[HSE06 + one-dimensional multiphonon theory] wurtzite gallium mononitride, ruthenium on the gallium site (RuGa), spin-polarized, total moment 1 μB at charge state +2 and 0 μB at charge state +1 (remark: other routes probably dominate; such values missed their lab check badly, and real capture can be far faster): hole trapping cross-section at room temperature, direct multiphonon mechanism, trap charge +1 before capture = 7.8e-20 cm², hole trapping cross-section at 150 K, direct multiphonon mechanism, trap charge +1 before capture = 1.8e-20 cm², hole trapping cross-section at 450 K, direct multiphonon mechanism, trap charge +1 before capture = 1.4e-19 cm², hole capture coefficient Cp at room temperature by direct multiphonon capture, initial charge state +1 = 7.9e-13 cm³/s, activation energy of the hole capture cross section near 300 K for charge state +1 = 0.04 eV
[r2SCAN + one-dimensional multiphonon theory with HSE06 coupling] β-Si3N4 in P63/m, Ge on Si's site, net spin 0 μB at charge 0 and 1 μB at charge -1 (remark: one charge is never the lowest (negative U); from an extrapolated curve; such values missed their lab check badly, and real capture can be far faster): direct NMP electron capture cross section, 300 K, charge state 0 = 1.7e-18 cm²